Zr2V3Pt (P63/mmc)
functional: HSEsol
density of states within about 0.4 eV of the Fermi energy: 0.595 states/eV per atom

ordered RuCl2.5Br0.5 (#38), Te_Cl defect (site 1 of 3), 1/20 substitution
functional: BEEF-vdW
density of states within about 0.4 eV of the Fermi energy: 0.691 states/eV per atom

Ni3ZnN (Pm-3m), O substituting for N, 1 in 8
functional: r²SCAN
density of states within about 0.4 eV of the Fermi energy: 0.661 states/eV per atom

MoNbAs3 (molybdenum niobium arsenide) (#12), neutral V_As defect (next to 3 Mo and 1 Nb), 30-atom host supercell
functional: PBEsol
density of states within about 0.4 eV of the Fermi energy: 0.499 states/eV per atom

Y-Pd-Au-Al compound Y2PdAu3Al4 (#115)
functional: PBEsol
density of states within about 0.4 eV of the Fermi energy: 0.485 states/eV per atom

fluorite-type PtSn2
functional: HSE12s
density of states within about 0.4 eV of the Fermi energy: 0.266 states/eV per atom

B2 PdCu (Pm-3m), Ga substituting for Pd, 1 in 16
functional: PBEsol
density of states within about 0.4 eV of the Fermi energy: 0.639 states/eV per atom

Sr-Cu-Sn compound SrCu2Sn2 (#2)
functional: optB86b-vdW
density of states within about 0.4 eV of the Fermi energy: 0.393 states/eV per atom

Rh-Cu-Al compound RhCu2Al4 (#65), neutral Al_Rh defect, 42-atom host supercell
functional: r²SCAN+D3(BJ)-ATM
density of states within about 0.4 eV of the Fermi energy: 0.188 states/eV per atom

Ca2MgNi4Sb3 (calcium magnesium nickel antimonide) (#115), Mn_Mg defect, 1/4 substitution
functional: PBEsol
density of states within about 0.4 eV of the Fermi energy: 0.585 states/eV per atom
spin polarization near the Fermi level: -1.22 %
net μ_spin per cell: 3.852 μB
largest single-site spin moment (m_max): 3.407 μB

CaF2-type Al2Pt, Ir_Pt defect, 1/8 substitution
functional: PBEsol
density of states within about 0.4 eV of the Fermi energy: 0.403 states/eV per atom

ZrTiCoGe (zirconium titanium cobalt germanide) (#26)
functional: LDA
density of states within about 0.4 eV of the Fermi energy: 0.907 states/eV per atom

CGe2 (#4), neutral V_C defect (site 2 of 2), 24-atom host supercell
functional: r²SCAN
density of states within about 0.4 eV of the Fermi energy: 0.174 states/eV per atom

Au-Zn compound AuZn5 (#11)
functional: HSE06
density of states within about 0.4 eV of the Fermi energy: 0.215 states/eV per atom

AsIn4N2Sb (#25), neutral V_Sb defect, 32-atom host supercell
functional: OFR2
density of states within about 0.4 eV of the Fermi energy: 0.235 states/eV per atom

Sc2InS (R-3m)
functional: r²SCAN+D3(BJ)
density of states within about 0.4 eV of the Fermi energy: 0.460 states/eV per atom

NiAs-type ScTe (#194), Pb_Sc defect, 1/24 substitution
functional: AM05
density of states within about 0.4 eV of the Fermi energy: 0.825 states/eV per atom

V2MoGe2 (vanadium molybdenum germanide) (#127)
functional: HSE06
density of states within about 0.4 eV of the Fermi energy: 0.555 states/eV per atom
Voigt–Reuss–Hill shear modulus: 105.8 GPa
Hill-averaged Young's modulus: 270.9 GPa
elastic constant C11: 344.6 GPa
elastic constant C12: 193.8 GPa
elastic constant C13: 124.2 GPa

Sc-Rh-Pd compound Sc4RhPd3 (#123)
functional: PBEsol
density of states within about 0.4 eV of the Fermi energy: 0.678 states/eV per atom

HfCo2B2 (hafnium cobalt boride) (#139)
functional: TM
density of states within about 0.4 eV of the Fermi energy: 0.420 states/eV per atom

Nb-Ni compound Nb3Ni (#223), Pt_Ni defect, 1/8 substitution
functional: LDA
density of states within about 0.4 eV of the Fermi energy: 1.139 states/eV per atom

Ag-Au-Sn compound AgAuSn (#216), neutral Sn_i defect, 24-atom host supercell
functional: HSE06
density of states within about 0.4 eV of the Fermi energy: 0.297 states/eV per atom

Cr3Si-type Nb3Si, Mn_Si defect, doped with 25% manganese
functional: r²SCAN
density of states within about 0.4 eV of the Fermi energy: 0.857 states/eV per atom

Hf4Ti3C2N5 (R3m)
functional: HSE06
density of states within about 0.4 eV of the Fermi energy: 0.242 states/eV per atom